Calculated properties

Task: estimate the r2SCAN result for monoclinic Bi3Al3Cd2ZnTe3 in Cm, No. 8.
Answer: average distance between Cd and its 4 nearest neighbours 2.854 Å and average distance between Zn and its 4 nearest neighbours 2.691 Å

Q: What does HSE06 give for monoclinic HgCd2MgS2Se2 in Pm, No. 6?
A: The average distance between Cd and its 4 nearest neighbours is 2.602 Å and the average distance between Mg and its 4 nearest neighbours is 2.524 Å.